Calculated properties

With r2SCAN molecular dynamics, we obtain for a PKA on the Si sublattice of ordered Si₀.₅Ge₀.₅ (F4̄3m, No. 216) (PKA bonded to 4 Ge, 144-atom supercell, 0 K, recoil along [-1 1 0.2], 43° from the direction to a bonded neighbor, impact parameter 0.5 Å relative to the Si atom 3.9 Å ahead) (remark: not checked against measurements; from the kinematics of one head-on collision with a free atom) a threshold H ion energy for any lasting displacement damage of 85.2 eV, a threshold He ion energy for any lasting displacement damage of 26.1 eV, a threshold B ion energy for any lasting displacement damage of 14.2 eV, a threshold F ion energy for any lasting displacement damage of 11.8 eV, a threshold Ar ion energy for any lasting displacement damage of 11.8 eV and a threshold As ion energy for any lasting displacement damage of 14.4 eV.
Calculations on a recoiling Si atom in SiC (P63mc) (4H polytype, on one of the polytype's inequivalent sites, bonded to 4 C, 192-atom cell at 0 K, kicked about 3° off the line of one of its bonds, towards that neighbour, 3° from pointing at a bonded neighbour, 109° from the c axis, on a line that passes 0.1 Å from the C atom 1.9 Å ahead) with r2SCAN molecular dynamics (remark: not checked against measurements; from the kinematics of one head-on collision with a free atom) yield a threshold H ion energy for any lasting displacement damage of 161 eV, a threshold He ion energy for any lasting displacement damage of 49.5 eV, a threshold B ion energy for any lasting displacement damage of 26.9 eV, a threshold F ion energy for any lasting displacement damage of 22.4 eV, a threshold Ar ion energy for any lasting displacement damage of 22.3 eV and a threshold As ion energy for any lasting displacement damage of 27.2 eV.
Calculations on a recoiling Mg atom in MgO (Fm-3m) (bonded to 6 O, 184-atom cell at 0 K, kicked along [0.39 -0.47 -1], 32° from pointing at a bonded neighbour, on a line that passes 1.1 Å from the O atom 1.8 Å ahead) with r2SCAN molecular dynamics (remark: this method missed its lab check in oxides; from the kinematics of one head-on collision with a free atom) yield a threshold H ion energy for any lasting displacement damage of 386 eV, a threshold He ion energy for any lasting displacement damage of 121 eV, a threshold B ion energy for any lasting displacement damage of 69.2 eV, a threshold F ion energy for any lasting displacement damage of 59.9 eV, a threshold Ar ion energy for any lasting displacement damage of 62.7 eV and a threshold As ion energy for any lasting displacement damage of 79.8 eV.
Calculations on a PKA on the N sublattice of silicon nitride (β-Si3N4 structure, on a threefold axis, bonded to 3 Si, 182-atom cell at 0 K, kicked along [-0.81 1 -0.19 -0.42], 18° from pointing at a bonded neighbour, on a line that passes 0.6 Å from the Si atom 1.6 Å ahead) with r2SCAN molecular dynamics (remark: not checked against measurements; from the kinematics of one head-on collision with a free atom) yield a threshold H ion energy for any lasting displacement damage of 124 eV, a threshold He ion energy for any lasting displacement damage of 45.0 eV, a threshold B ion energy for any lasting displacement damage of 31.6 eV, a threshold F ion energy for any lasting displacement damage of 31.8 eV, a threshold Ar ion energy for any lasting displacement damage of 40.5 eV and a threshold As ion energy for any lasting displacement damage of 58.6 eV.
With r2SCAN molecular dynamics, we obtain for a PKA on the N sublattice of aluminum nitride (P6₃mc, No. 186) (192-atom wurtzite supercell at 0 K, primary knock-on atom bound to 4 Al, impulse approx. 3° from [112̄0] and 38° from aiming at a bonded neighbour, launch line offset 0.2 Å from the N atom 3.1 Å ahead) (remark: not checked against measurements; from the kinematics of one head-on collision with a free atom) a threshold H ion energy for any lasting displacement damage of 78.6 eV, a threshold He ion energy for any lasting displacement damage of 28.5 eV, a threshold B ion energy for any lasting displacement damage of 20.0 eV, a threshold F ion energy for any lasting displacement damage of 20.2 eV, a threshold Ar ion energy for any lasting displacement damage of 25.6 eV and a threshold As ion energy for any lasting displacement damage of 37.1 eV.
Calculations on a PKA on the Ge sublattice of germanium (Fd3̄m, No. 227) (PKA bonded to 4 Ge, 144-atom supercell, T = 0 K, recoil about 3° off [110] and 37° from the direction to a bonded neighbor, impact parameter 0.2 Å with the Ge atom 4.0 Å ahead) with r2SCAN molecular dynamics (remark: not checked against measurements; from the kinematics of one head-on collision with a free atom) yield a threshold H ion energy for any lasting displacement damage of 576 eV, a threshold He ion energy for any lasting displacement damage of 157 eV, a threshold B ion energy for any lasting displacement damage of 68.9 eV, a threshold F ion energy for any lasting displacement damage of 47.3 eV, a threshold Ar ion energy for any lasting displacement damage of 34.0 eV and a threshold As ion energy for any lasting displacement damage of 31.1 eV.